{"compound": "Hf3MoS5Te3", "space_group": "P3m1", "method": "optB88-vdW", "V/N [Å³ per atom]": 24.5}
{"compound": "Nb8Ni3Pd", "space_group": "C2/m", "method": "MACE-MPA-0 (machine-learned potential)", "V/N [Å³ per atom]": 16.0}
{"compound": "Sc4LiCu2Zn", "space_group": "R-3m", "method": "DFT (PBEsol)", "E_form [eV atom⁻¹]": -0.18}
{"compound": "Cr3NbHf2N6", "space_group": "P3m1", "system": "10 GPa", "method": "rMGGAC", "remark": "doubtful", "density of states N(E) averaged over approximately EF ± 0.4 eV [states/eV per atom]": 0.256, "spin polarization P close to the Fermi level [%]": -2.18, "max. atomic spin moment ms [μ_B]": 2.584}
{"compound": "TiNbMo6", "space_group": "P4/mmm", "method": "MACE-MPA-0 (machine-learned potential)", "V/N [Å³ per atom]": 16.1}
{"compound": "Ge4Si7C", "space_group": "P3m1", "system": "+0.75% biaxial strain in the (0001) plane", "method": "DFT (PBEsol)", "calculated energy band gap [eV]": 0.00}
{"compound": "Zr2CrHf2Mn", "space_group": "Cmcm", "method": "DFT (PBEsol)", "volumetric mass density [g/cc]": 9.951, "average nearest-neighbor distance [Å]": 2.634, "lattice constant a [Å]": 5.900, "lattice parameter b [Å]": 8.537, "unit cell dimension c [Å]": 8.566, "⟨dNN⟩ (Hf site, 12-fold coordination) [Å]": 2.920}
{"compound": "MoMnIrGe", "space_group": "F-43m", "method": "rev-vdW-DF2", "remark": "doubtful", "magnetic moment [μ_B/atom]": 0.53}
{"compound": "HfPtCuIn", "space_group": "F-43m", "method": "DFT (r2SCAN)", "density of states N(E) averaged over approximately EF ± 0.2 eV [states/eV per atom]": 0.336, "Fermi-surface average of vF [10⁵ m/s]": 4.972, "shear modulus (VRH average) [GPa]": 41.42, "Young's modulus E in the Hill approximation [GPa]": 114.7, "single-crystal elastic constant C11 [GPa]": 184.7, "single-crystal elastic constant C12 [GPa]": 155.3}
{"compound": "CO2", "space_group": "P42/mnm", "method": "r²SCAN+D3(BJ)", "calculated energy band gap [eV]": 7.29}
{"compound": "CaIrO3", "space_group": "P6322", "system": "(0001) biaxial strain, ε = +1.5%", "method": "HISS", "remark": "doubtful", "energy difference ΔE with respect to the unstrained lattice [meV per atom]": 3.978}
{"compound": "RuCl2F6", "space_group": "R-3", "method": "DFT (r2SCAN)", "remark": "doubtful: it includes the strain energy of another functional's geometry", "E_form [eV atom⁻¹]": -1.41}
{"compound": "KGaS2", "space_group": "I-42d", "method": "SCAN0", "calculated lowest direct band-gap energy E_dir [eV]": 4.708}
{"compound": "HfZr2VN4", "space_group": "Cm", "system": "under uniaxial strain of -0.75% in the [100] direction", "method": "HISS", "max. atomic spin moment ms [μ_B]": 2.029}
{"compound": "MgPtGa", "space_group": "I4mm", "method": "DFT (PBEsol)", "remark": "doubtful: two programs disagree under PBEsol", "193 nm refractive index": 1.398}
{"compound": "YWO4", "space_group": "I41/a", "method": "DFT (r2SCAN)", "lattice constant a [Å]": 5.226, "unit cell dimension c [Å]": 10.96, "volumetric mass density [g/cc]": 7.469, "average nearest-neighbor distance [Å]": 1.936, "shortest bond length from W to its first coordination sphere [Å]": 1.863, "largest W–ligand distance in the first coordination shell [Å]": 1.863}